Simulation summary

r2SCAN+rVV10 shifted to the HSE06 gap predicts that C16H12F4N2 (P2_1/c) has a refractive index at 589 nm (at 17° from a) of 1.53, a refractive index at 589 nm (along b) of 1.85 and a refractive index at 589 nm (at 11° from c) of 2.12.
r2SCAN predicts that In2Rh2Mg (Imma) has an interband ε2 (0.5 eV) of 30, an interband ε2 (0.75 eV) of 19, an interband ε2 (1 eV) of 23, an interband ε2 (1.25 eV) of 25, an interband ε2 (1.5 eV) of 20 and an interband ε2 (2 eV) of 11.